Computed values

- ZrCuSiAs-type LaMnAsO [P4/nmm]: r²SCAN+rVV10 formation enthalpy -2.22 eV per atom
- Pr2CBr [P63/mmc]: r²SCAN (remark: 4f moments left out) total magnetic moment per atom 0.04 μ_B/atom
- orthorhombic ordered MnAs0.5P0.5 [#59]: r²SCAN total magnetic moment per atom 0.00 μ_B/atom
- tetragonal MnMo2Cl6 [#131]: r²SCAN+U maximum local magnetic moment 4.44 μ_B, spontaneous magnetization 0.00 T, energy gain of the FM state over the most stable alternative spin configuration -366 meV per magnetic atom
- perovskite KCoF3 [Pm-3m]: r²SCAN total magnetic moment per atom 0.00 μ_B/atom
- trigonal LaMnRuO6 [#149]: r²SCAN computed minimum direct band gap 1.41 eV
- tetragonal MnNiZn [#107]: r²SCAN density 7.81 g cm⁻³, ΔE vs. competing phases 19 meV per atom, cohesive energy (E_coh) 3.33 eV per atom, electronic density of states at the Fermi level N(EF) 0.46 per eV per atom
- rhombohedral Sc2N [#166]: r²SCAN density 3.61 g cm⁻³, cohesive energy (E_coh) 5.69 eV per atom, electronic density of states at the Fermi level N(EF) 0.748 per eV per atom
- BaFe2As2 [I4/mmm]: r²SCAN density 6.15 g cm⁻³, ΔE vs. competing phases -93 meV per atom, cohesive energy (E_coh) 4.11 eV per atom, electronic density of states at the Fermi level N(EF) 0.09 per eV per atom
- tetragonal KBa2SbO [#123]: r²SCAN+rVV10 lattice mismatch strain on Si(001) (best symmetry-preserving match) 1.1 %, minimal coincident interface area (MCIA) with Si(001) at 2% tolerance 30 Å², strain ε at the optimal simple lattice match with Si(001) 1.1 %
- tetragonal BaSrB2O5 [#140]: r²SCAN mean atomic volume 12.7 Å³ per atom
- orthorhombic KLi2F3 [#71]: r²SCAN formation enthalpy -3.08 eV per atom